- rhombohedral BiSb3Se3Te3 (R3m): PET-OMat-S+D3(BJ) (machine-learned potential) (remark: without LO-TO splitting) highest zone-center phonon 188 cm⁻¹
- Pb2HfSnS6 (Pmm2): GLLB-SC electron effective mass 1.07 electron masses